DFT results

Within DFT-r2SCAN, a defect pair of calcium replacing gallium and a vacant oxygen site in beta-Ga$_2$O$_3$ [C2/m, No. 12] (in its lowest form at each charge) (remark: the supercell may bias an open shell's anisotropy; not checked against measurements) is found to have a lowest principal value of the elastic dipole (positive if it expands the crystal) (charge +2, Fermi level at the valence band top) of 1.6 eV, a middle principal value of the elastic dipole (positive if it expands the crystal) (charge +2, Fermi level at the valence band top) of 6.2 eV and a highest principal value of the elastic dipole (positive if it expands the crystal) (charge +2, Fermi level at the valence band top) of 10.0 eV.
Within DFT-HSE06, a defect pair of boron replacing magnesium and sodium replacing magnesium in periclase (MgO) (in its lowest form at each charge) (remark: not checked against measurements) is found to have a lowest principal value of the elastic dipole (positive if it expands the crystal) (charge 0) of 2.8 eV, a middle principal value of the elastic dipole (positive if it expands the crystal) (charge 0) of 5.7 eV and a highest principal value of the elastic dipole (positive if it expands the crystal) (charge 0) of 11.9 eV.